First-principles data

Task: estimate the optB88-vdW result for a neutral H interstitial defect (H_i) in ScCu9In2 (C2/m) (36-atom simulation cell).
Answer: density of states within about 0.4 eV of the Fermi level 0.440 states/eV per atom

Q: What does HSE06 give for a neutral Ni vacancy in CaPdNiAl5 (Imm2) (32-atom cell)?
A: The density of states within about 0.4 eV of the Fermi level is 0.288 states/eV per atom.

Q: What does OFR2 give for a Pb atom occupying a Ga lattice site (PbGa) (10-fold site) in ScPdGa4 (P21/m) (site fraction 1/16)?
A: The density of states within about 0.4 eV of the Fermi level is 0.325 states/eV per atom.

Task: estimate the PBEsol result for Bi substituting for Au in Ba2AuS3 (C2/m) (1 in 5).
Answer: density of states within about 0.4 eV of the Fermi level 0.115 states/eV per atom

Task: estimate the vdW-DF3-opt2 result for Mg2NiCu3 (R-3m).
Answer: density of states within about 0.4 eV of the Fermi level 0.396 states/eV per atom

Task: estimate the PBEsol result for a Ce atom occupying a Ba lattice site (CeBa) in cubic perovskite BaMoO3 (25% Ce substitution).
Answer: density of states within about 0.4 eV of the Fermi level 0.828 states/eV per atom, spin polarisation near the Fermi level 40.92 % and largest spin moment on one atom 0.883 μB

Q: What does r2SCAN give for an Au atom occupying a Ni lattice site (AuNi) in Zr2Ti3Ni2 (C2/m) (site fraction 1/8)?
A: The density of states within about 0.4 eV of the Fermi level is 1.039 states/eV per atom.

Task: estimate the HSE06 result for a Pd atom occupying a Ta lattice site (PdTa) in θ-tantalum(III) nitride (5.56% Pd substitution) (remark: doubtful: the cell isn't fully relaxed).
Answer: density of states within about 0.4 eV of the Fermi level 0.092 states/eV per atom

Q: What does HISS give for HfZr3GaSi (C2)?
A: The density of states within about 0.4 eV of the Fermi level is 0.550 states/eV per atom and the energy of mixing from Zr4GaSi and Hf4GaSi in the I422 structure is 0.654 meV/atom.

Q: What does MS0 give for Pd substituting for Pt in LaPt4Ag (F-43m) (1 in 16)?
A: The density of states within about 0.4 eV of the Fermi level is 0.588 states/eV per atom.

Task: estimate the optB88-vdW result for Sr4As3PF4 (Cm).
Answer: density of states within about 0.4 eV of the Fermi level 0.164 states/eV per atom

Q: What does r2SCAN give for a neutral In-on-La antisite (InLa) (8-fold site) in La3YIn4 (P4/mmm) (32-atom simulation cell)?
A: The density of states within about 0.4 eV of the Fermi level is 0.685 states/eV per atom.